{"compound": "Pa2PbC", "space_group": "R-3m", "method": "DFT-r2SCAN", "shear modulus [GPa]": 46, "Young's modulus [GPa]": 118}